First-principles data

Within r²SCAN, tantalum trialuminide [#139] (D022 structure, in tension along [001], other stresses relaxed) (remark: this method missed its lab check; in r2SCAN an instability sets in before the peak) is found to have an ideal tensile strength (first peak of the true stress) of 33.3 GPa and a ratio of the ideal strength to the Young's modulus of 0.117.

Within GGA-PBEsol, an ordered alloy with gallium at a site fraction x = 1/16 on the silicon sublattice of silicon [#227] (charge-neutral Si₁₅Ga cell with F4̄3m symmetry, under [111] uniaxial tensile stress, remaining stresses zero) (remark: not checked against measurements; earlier instabilities weren't tested) is found to have an ideal tensile strength (first peak of the true stress) of 19.7 GPa, an engineering tensile strain at the peak stress of 20 % and a change in the ideal tensile strength from the pure host's of -2.4 %.

indium [#139] (body-centred tetragonal structure, in tension along [001], other stresses relaxed) was studied in RPBE (remark: the same calculation in r2SCAN missed its lab check; in r2SCAN the structure is unstable, or nearly so, even before it's strained; earlier instabilities weren't tested), where its ideal tensile strength (first peak of the true stress) equals 3.56 GPa.

Within r²SCAN, SiO2 [P3121] (α-quartz structure, in tension along [2-1-10], other stresses relaxed) (remark: this method missed its lab check; in r2SCAN an instability sets in before the peak; the crystal gives way abruptly) is found to have an ideal tensile strength (first peak of the true stress) of 48.8 GPa.

barium titanate [#99] (tetragonal perovskite structure, in tension along [100], other stresses relaxed) was studied in GGA-PBEsol (remark: the same calculation in r2SCAN missed its lab check; in r2SCAN the structure is unstable, or nearly so, even before it's strained; earlier instabilities weren't tested), where its ideal tensile strength (first peak of the true stress) equals 21.7 GPa.

Ir [Fm-3m] (in tension along [111], other stresses relaxed) was studied in RPBE (remark: the same calculation in r2SCAN missed its lab check; in r2SCAN an instability sets in before the peak), where its ideal tensile strength (first peak of the true stress) equals 43.9 GPa.

Within GGA-PBEsol, germanium [#227] (uniaxial tension along [100] superimposed on a constant hydrostatic pressure of 8 GPa, other stress components relaxed, stress and strain relative to the hydrostatic state) (remark: not checked against measurements; in r2SCAN an instability sets in before the peak) is found to have an ideal tensile strength (first peak of the true stress) of 18.4 GPa and an engineering tensile strain at the peak stress of 21.4 %.

Within RPBE, cadmium telluride [#216] (under uniaxial tension along [100], all other stress components relaxed) (remark: the same calculation in r2SCAN missed its lab check; in r2SCAN an instability sets in before the peak) is found to have an ideal tensile strength (first peak of the true stress) of 10.2 GPa.

the Σ7 (321)[-111] symmetric tilt grain boundary in bcc Mo (pulled along its normal at 0 K with the lateral lattice held, 30-site bicrystal 2.7 Å across at its narrowest with boundaries 13 Å apart, 450 eV cutoff) was studied in RPBE (remark: not checked against measurements; usually a few % past an instability), where its ideal tensile strength (the highest normal stress) equals 21.9 GPa.

lithium tantalate [#161] (LiNbO₃-type, uniaxial tension along [21̄1̄3], other stress components relaxed) was studied in RPBE (remark: the same calculation in r2SCAN missed its lab check), where its ideal tensile strength (first peak of the true stress) equals 7.12 GPa.

gallium arsenide [#216] (tensile axis [111], superimposed isotropic tension held at 2 GPa, remaining stresses relaxed, with the hydrostatically expanded crystal as the stress and strain reference) was studied in HSE06 on r²SCAN geometries (remark: not checked against measurements), where its ideal tensile strength (estimated at r2SCAN's peak strain) equals 10.7 GPa.

Within RPBE, NiAl [Pm-3m] (under a constant hydrostatic tension of 2 GPa, in tension along [111], other stresses relaxed, stress and strain counted from the hydrostatic state) (remark: not checked against measurements; in r2SCAN an instability sets in before the peak) is found to have an ideal tensile strength (first peak of the true stress) of 18.7 GPa and an engineering tensile strain at the peak stress of 25 %.

Within GGA-PBEsol, copper [#225] (uniaxial tension along [100] superimposed on a constant hydrostatic pressure of 8 GPa, other stress components relaxed, stress and strain relative to the hydrostatic state) (remark: not checked against measurements; in r2SCAN an instability sets in before the peak) is found to have an ideal tensile strength (first peak of the true stress) of 37.5 GPa and an engineering tensile strain at the peak stress of 40 %.

Within r²SCAN, ruthenium aluminide [#221] (tensile axis [100], superimposed isotropic tension held at 2 GPa, remaining stresses relaxed, with the hydrostatically expanded crystal as the stress and strain reference) (remark: not checked against measurements) is found to have an ideal tensile strength (first peak of the true stress) of 25.7 GPa and an engineering tensile strain at the peak stress of 16.4 %.

lithium niobate [#161] (LiNbO₃-type, uniaxial tension along [0001], other stress components relaxed) was studied in HSE06 on r²SCAN geometries (remark: the same calculation in r2SCAN missed its lab check; in r2SCAN an instability sets in before the peak), where its ideal tensile strength (estimated at r2SCAN's peak strain) equals 25.0 GPa.

Within r²SCAN, tantalum [#229] (under uniaxial tension along [211], all other stress components relaxed) (remark: this method missed its lab check; the crystal gives way abruptly) is found to have an ideal tensile strength (first peak of the true stress) of 15.1 GPa.

C [Fd-3m] (under a constant hydrostatic pressure of 8 GPa, in tension along [111], other stresses relaxed, stress and strain counted from the hydrostatic state) was studied in GGA-PBEsol (remark: not checked against measurements), where its ideal tensile strength (first peak of the true stress) equals 97.2 GPa and its engineering tensile strain at the peak stress equals 13.7 %.

ceria [#225] (CaF2-type, under uniaxial tensile stress along [110]) was studied in GGA-PBEsol (remark: the same calculation in r2SCAN missed its lab check; in r2SCAN an instability sets in before the peak), where its ideal tensile strength (first peak of the true stress) equals 19.4 GPa.

Within RPBE, purple plague [#225] (CaF2-type, under uniaxial tensile stress along [110]) (remark: the same calculation in r2SCAN missed its lab check) is found to have an ideal tensile strength (first peak of the true stress) of 12.1 GPa.

Pd₂Al₃ [#164] (D513 structure, in tension along [0001], other stresses relaxed) was studied in r²SCAN (remark: this method missed its lab check), where its ideal tensile strength (first peak of the true stress) equals 16.9 GPa and its ratio of the ideal strength to the Young's modulus equals 0.069.

boron nitride [#216] (under uniaxial tension along [100], all other stress components relaxed) was studied in HSE06 on r²SCAN geometries (remark: the same calculation in r2SCAN missed its lab check; in r2SCAN an instability sets in before the peak), where its ideal tensile strength (estimated at r2SCAN's peak strain) equals 200.0 GPa.

Within r²SCAN, an ordered alloy with magnesium at a site fraction x = 1/8 on the aluminum sublattice of aluminum nitride [#186] (wurtzite, charge-neutral Al₇MgN₈ supercell, space group P3m1, uniaxial tension along [0001], other stress components relaxed) (remark: not checked against measurements; earlier instabilities weren't tested) is found to have an ideal tensile strength (first peak of the true stress) of 38.4 GPa, an engineering tensile strain at the peak stress of 15 % and a change in the ideal tensile strength from the pure host's of -10.2 %.

Within r²SCAN, TaN [P-6m2] (WC-type structure, in tension along [0001], other stresses relaxed) (remark: this method missed its lab check; in r2SCAN an instability sets in before the peak) is found to have an ideal tensile strength (first peak of the true stress) of 121.0 GPa and a ratio of the ideal strength to the Young's modulus of 0.149.

Within RPBE, magnesium oxide [#225] (under uniaxial tension along [111], all other stress components relaxed) (remark: the same calculation in r2SCAN missed its lab check; in r2SCAN an instability sets in before the peak) is found to have an ideal tensile strength (first peak of the true stress) of 64.0 GPa.

Within RPBE, interstitial B at the Σ7 (321)[-111] symmetric tilt grain boundary in bcc W (0.38 nm² of boundary per B atom, tensile test along the boundary normal at T = 0 K, in-plane lattice constants held fixed, 60-site bicrystal, shortest in-plane dimension 5.5 Å, boundary separation 13 Å) (remark: not checked against measurements; usually a few % past an instability) is found to have an ideal tensile strength (the highest normal stress) of 33.8 GPa.

gallium phosphide [#216] (under uniaxial tension along [111], all other stress components relaxed) was studied in GGA-PBEsol (remark: the same calculation in r2SCAN missed its lab check), where its ideal tensile strength (first peak of the true stress) equals 16.1 GPa.

Cd substituting for Al at the Σ5 (210)[001] symmetric tilt grain boundary in fcc Al (one Cd atom per 0.18 nm² of boundary, pulled along its normal at 0 K with the lateral lattice held, 32-site bicrystal 4.0 Å across at its narrowest with boundaries 15 Å apart) was studied in r²SCAN (remark: not checked against measurements; usually a few % past an instability), where its ideal tensile strength (the highest normal stress) equals 8.0 GPa.

Within HSE06 on r²SCAN geometries, alumina [#167] (corundum lattice, stretched along [21̄1̄3] with full lateral and shear relaxation) (remark: the same calculation in r2SCAN missed its lab check) is found to have an ideal tensile strength (estimated at r2SCAN's peak strain) of 26.1 GPa.

aluminum arsenide [#216] (under uniaxial tension along [111], all other stress components relaxed) was studied in RPBE (remark: the same calculation in r2SCAN missed its lab check), where its ideal tensile strength (first peak of the true stress) equals 12.1 GPa.

gallium nitride [#186] (wurtzite phase, under uniaxial tensile stress in the [21̄1̄3] direction) was studied in HSE06 on r²SCAN geometries (remark: the same calculation in r2SCAN missed its lab check), where its ideal tensile strength (estimated at r2SCAN's peak strain) equals 38.7 GPa.

molybdenum disilicide [#139] (C11b structure, [100] tension at a constant hydrostatic pressure of 4 GPa, other stress components relaxed, stress and strain relative to the hydrostatic state) was studied in r²SCAN (remark: not checked against measurements; in r2SCAN an instability sets in before the peak), where its ideal tensile strength (first peak of the true stress) equals 42.5 GPa and its engineering tensile strain at the peak stress equals 16.2 %.

Within r²SCAN, InP [F-43m] (under a constant hydrostatic tension of 2 GPa, in tension along [100], other stresses relaxed, stress and strain counted from the hydrostatic state) (remark: not checked against measurements) is found to have an ideal tensile strength (first peak of the true stress) of 18.7 GPa and an engineering tensile strain at the peak stress of 35 %.